Computed values

Calculations on a Cl atom (bonded to Al; one of 3 alike) of intact adsorbed AlCl3 on fully dehydroxylated α-quartz SiO2(0001) face with surface siloxane bridges (θ = 0.70 nm⁻²) with r2SCAN+rVV10 yield an internuclear distance of the chlorine-aluminum bond of 2.10 Å and a perpendicular height above the outermost heavy atom of the adsorbate-free substrate of 2.7 Å.